First-principles data

Q: What does PBE give for a neutral Ta vacancy in TaW2 (Fmmm) (under -1.2% of biaxial strain in the (001) plane ({110} on the underlying cubic axes), 36-atom cell)?
A: The average nearest-neighbor outward relaxation at the defect site is -0.037 Å and the maximum host-atom displacement is 0.117 Å.

Task: estimate the LDA result for a neutral tungsten monovacancy in hexagonal W2MoN3 (#187) (cell size N_atoms = 24).
Answer: average nearest-neighbor outward relaxation at the defect site 0.048 Å and maximum host-atom displacement 0.117 Å

Q: What does r2SCAN give for a neutral hafnium monovacancy in trigonal Ti2HfCN2 (#164) (cell size N_atoms = 24)?
A: The average nearest-neighbor outward relaxation at the defect site is 0.108 Å and the maximum host-atom displacement is 0.109 Å.

Task: estimate the PBE result for a neutral tellurium monovacancy in cubic palladium ditelluride (#205) (cell size N_atoms = 24).
Answer: average nearest-neighbor outward relaxation at the defect site 0.005 Å and maximum host-atom displacement 0.213 Å

Task: estimate the r2SCAN result for neutral antisite germanium on the scandium sublattice (site 2 of 2) in tetragonal GeSc2Te4 (#119) (cell size N_atoms = 35).
Answer: average nearest-neighbor outward relaxation at the defect site 0.026 Å and maximum host-atom displacement 0.203 Å

Q: What does PBE give for a neutral nitrogen monovacancy (site 2 of 4) in trigonal TiMoN2 (#156) (cell size N_atoms = 32)?
A: The average nearest-neighbor outward relaxation at the defect site is 0.058 Å and the maximum host-atom displacement is 0.071 Å.

Task: estimate the r2SCAN result for a neutral sulfur monovacancy in orthorhombic PdPt3S4 (#69) (cell size N_atoms = 24).
Answer: average nearest-neighbor outward relaxation at the defect site -0.067 Å and maximum host-atom displacement 0.143 Å

Task: estimate the r2SCAN result for a neutral silicon monovacancy in monoclinic ScYSi2O7 (#5) (cell size N_atoms = 33).
Answer: average nearest-neighbor outward relaxation at the defect site 0.220 Å and maximum host-atom displacement 0.701 Å

Task: estimate the PBE result for a neutral arsenic monovacancy (site 3 of 5) in monoclinic Ga4AlAs5 (#8) (cell size N_atoms = 30).
Answer: average nearest-neighbor outward relaxation at the defect site -0.217 Å and maximum host-atom displacement 0.478 Å

Q: What does PBE give for neutral antisite selenium on the sulfur sublattice in trigonal Hg2SSe (#156) (cell size N_atoms = 36)?
A: The average nearest-neighbor outward relaxation at the defect site is 0.086 Å and the maximum host-atom displacement is 0.088 Å.

Task: estimate the r2SCAN result for a neutral carbon monovacancy (site 1 of 2) in trigonal Si6C5Ge (#157) (cell size N_atoms = 36).
Answer: average nearest-neighbor outward relaxation at the defect site -0.060 Å and maximum host-atom displacement 0.423 Å

Task: estimate the PBEsol result for a neutral Re vacancy (site 3 of 4) in MgHfRe2Fe2 (Pm) (36-atom cell).
Answer: average nearest-neighbor outward relaxation at the defect site -0.005 Å and maximum host-atom displacement 0.114 Å

Task: estimate the LDA result for a neutral copper monovacancy in hexagonal BaCuP (#194) (cell size N_atoms = 24).
Answer: average nearest-neighbor outward relaxation at the defect site 0.106 Å and maximum host-atom displacement 0.106 Å

Q: What does PBE+D3(BJ) give for a neutral sulfur monovacancy (site 2 of 4) in trigonal Hf2S2TeSe (#156) (cell size N_atoms = 36)?
A: The average nearest-neighbor outward relaxation at the defect site is 0.249 Å and the maximum host-atom displacement is 0.254 Å.

Q: What does PBE give for a neutral N-on-As antisite in Ga3AlN3As (P3m1) (32-atom cell)?
A: The average nearest-neighbor outward relaxation at the defect site is -0.152 Å and the maximum host-atom displacement is 0.189 Å.

Task: estimate the PBEsol result for neutral antisite tantalum on the niobium sublattice in cubic Ta3Nb (#225) (cell size N_atoms = 32).
Answer: average nearest-neighbor outward relaxation at the defect site 0.008 Å and maximum host-atom displacement 0.016 Å